With HSE06 ΔSCF on r2SCAN geometries, we obtain for a Zn atom (with a share of the trapped electrons; neighbours O at 1.87 Å; nearest metal Zn at 2.45 Å; 3.75 Å from the defect) at an O vacancy holding one H (charge -1; as H on metal; the missing O was bonded to 2 Ga and 1 Zn; nearest metals Ga at 1.6 Å, Zn at 2.0 Å, Ga at 2.9 Å, Zn at 3.0 Å and Zn at 3.3 Å) in a-Ga-Zn-O (cation ratio Ga:Zn = 1:5) (remark: not checked against measurements; a learned potential made the glass; metals trap two of the electrons, and in HSE06 such forms are almost never as stable as charge +1; without the cell's charged background, about 0.2 eV higher per unit of positive charge) a Zn 2p chemical shift in binding energy, referenced to the average of all Zn sites in the defect-free film of 0.23 eV. Calculations on In replacing Hf complexed with interstitial H (In_Hf–H_i) in monoclinic HfO2 (P2_1/c, #14) (charge +1, spin 1/2, about C1 symmetry, nucleus: O with 2 Hf at 2.06 to 2.09 Å and 1 In at 2.07 Å, 2.72 Å from the atom with the most spin) with DD-PBE0 on HSE06 geometries yield an isotropic ¹⁷O hyperfine constant A_iso of -6.44 MHz, a ¹⁷O anisotropic HFCC A_aniso (A∥ = A_iso + 2A_aniso) of -5.65 MHz, a ¹⁷O C_Q of -2.87 MHz and a Voronoi spin population of the atom of 0.031 electrons.